DFT results

formula; symmetry; system; method; work function φ [eV]
orthorhombic Ni2CaP4(010) slab; Fddd, no. 70; 4.6 Å slab; PBEsol; 4.1